PBEsol gives SrHfS3 [I4/mcm] (remark: doubtful) a hole conductivity effective mass (directional harmonic mean) of 0.305 m_e.
r2SCAN+D3(BJ)-ATM gives Rb2 S4 Se1 Te1 [P1, #1] (remark: doubtful) a hole conductivity effective mass (directional harmonic mean) of 1.430 m_e.